With G0W0 with the Wannier-Mott model (from r2SCAN), we obtain for AlMg₂Ge₂P₅ in C222₁ (remark: estimated for the indirect exciton, with the direct one at 2.45 eV, and with the binding by the Wannier-Mott model) a calculated optical gap E_opt from G_0W_0 plus the Bethe-Salpeter equation of 2.31 eV. Calculations on orthorhombic CaHfO3 in Pnma with G0W0 with the Bethe-Salpeter equation (from r2SCAN) yield a calculated optical gap E_opt from G_0W_0 plus the Bethe-Salpeter equation of 6.35 eV, a lowest direct excitonic transition energy from G₀W₀ and the Bethe–Salpeter equation of 6.35 eV and a calculated excitonic binding energy entering the optical bandgap of 0.53 eV. With G0W0 with the Bethe-Salpeter equation (from r2SCAN), we obtain for CsAlSe2 in C2/c a calculated optical gap E_opt from G_0W_0 plus the Bethe-Salpeter equation of 4.38 eV, a lowest direct excitonic transition energy from G₀W₀ and the Bethe–Salpeter equation of 4.39 eV and a calculated excitonic binding energy entering the optical bandgap of 0.37 eV. Calculations on Zn₂Rb₂O₃ in C2/m with G0W0 with the Bethe-Salpeter equation (from r2SCAN) yield a calculated optical gap E_opt from G_0W_0 plus the Bethe-Salpeter equation of 3.26 eV, a lowest direct excitonic transition energy from G₀W₀ and the Bethe–Salpeter equation of 3.26 eV and a calculated excitonic binding energy entering the optical bandgap of 0.40 eV.